DFT results

DFT-r2SCAN predicts that a hexagonal Zr3Ni2Si3(11-20) slab (space group P-62m, no. 189) (nonmagnetic calculation) has a surface energy γ of 1.83 J m⁻². DFT-r2SCAN predicts that V_O^0 in rhombohedral GaAl(BO3)2 (space group R-3, no. 148) (under oxygen-rich conditions) has an E_form of 6.59 eV. DFT-r2SCAN gives the (131) surface of SmAu4Si2 (space group Cmmm) a surface energy γ of 1.01 J m⁻². DFT-r2SCAN predicts that orthorhombic Zr2TiN4 (space group Pnma, no. 62) has a cell volume per atom of 11.6 Å3/atom.